Compound & Space group & Case & Method & Surface energy [J/m²] & observed \\
\hline
Ga4AlSb5 & Imm2 & (100) surface, 8.8 Å film & PBE & 0.47 & - \\
NiAs-type VP & - & (11$\bar{2}$0) face, 12.4 Å thick film & PBEsol & 2.27 & - \\
L12 ZrIr3 & Pm-3m & (111) surface, 11.5 Å film & PBE & 2.37 & - \\
wurtzite HgS & - & (10$\bar{1}$0) face, 14.4 Å thick film & PBEsol & 0.21 & - \\
Y2Ni2BiSb & R3m & (11-20) surface, 4.5 Å film & PBE & 1.07 & - \\
CsCdBr$_{3}$ & P6$_{3}$/mmc & (10$\bar{1}$0) face, 6.6 Å thick film & PBEsol & 0.08 & - \\
fcc Au & - & (001) face, 4.2 Å thick film & EAM (force field) & 1.47 & Au (Fm-3m): mean surface energy = 1.4 J/m² (solid-vapor) \\
TaW$_{6}$ & C2/m & (001) face, 14.0 Å thick film & PET-MAD-S 1.6 (machine-learned potential) & 3.92 & - \\